Computed values

[r2SCAN] sodium indate (NaInO2) (space group No. 166): depth of the self-trapped hole's level = 1.26 eV, hole self-trapping energy = 0.39 eV